First-principles data

CaRu₄Sn₆ [I4̄2m, no. 121] was studied in r2SCAN, where its shear modulus equals 55.9 GPa, its Young's modulus E equals 145 GPa, its lateral contraction ratio ν equals 0.30, its density ρ equals 8.23 g/cc, its B equals 121 GPa and its universal anisotropy index A^U equals 0.11.